Computed values

Formula, Space group, Functional, Result
YMg(CN2)N, R3m, DFT-r2SCAN, high-frequency dielectric constant 4.57; lowest optical phonon frequency at Γ 119 cm⁻¹; top of the phonon spectrum at Γ with the LO–TO correction applied 2253 cm⁻¹
NaAlO2, Pbca, DFT-r2SCAN, high-frequency dielectric constant 2.53; lowest optical phonon frequency 78 cm⁻¹; top of the phonon spectrum at Γ with the LO–TO correction applied 924 cm⁻¹; polar coupling factor 1/ε(∞) − 1/ε(0) 0.257
Ba2MoO5, #108, DFT-r2SCAN, high-frequency dielectric constant 3.75; lowest optical phonon frequency at Γ 25 cm⁻¹; top of the phonon spectrum at Γ with the LO–TO correction applied 935 cm⁻¹; average frequency ω_avg of the polar lattice vibrations 82 cm⁻¹
MnV5O12, Pm, "HSE06, on the structure from r2SCAN+U", high-frequency dielectric constant 8.01
LaPSe3, #11, r2SCANh, high-frequency dielectric constant 8.28; lowest optical phonon frequency at Γ 40 cm⁻¹; top of the phonon spectrum at Γ with the LO–TO correction applied 388 cm⁻¹
BeGaAlTiO6, #8, DFT-PBEsol, high-frequency dielectric constant 4.64; lowest optical phonon frequency at Γ 91 cm⁻¹; top of the phonon spectrum at Γ with the LO–TO correction applied 955 cm⁻¹; zero-frequency birefringence 6.00; lowest polar transverse optical phonon frequency ω_TO 91 cm⁻¹
SrCaTa2Nb2O12, P2/c, r2SCANh, high-frequency dielectric constant 3.98; lowest optical phonon frequency at Γ 53 cm⁻¹; top of the phonon spectrum at Γ with the LO–TO correction applied 923 cm⁻¹
BaSr2Be4Si4B4O21, #31, DFT-r2SCAN, high-frequency dielectric constant 2.93; lowest optical phonon frequency at Γ 39 cm⁻¹; top of the phonon spectrum at Γ with the LO–TO correction applied 1317 cm⁻¹; average frequency ω_avg of the polar lattice vibrations 141 cm⁻¹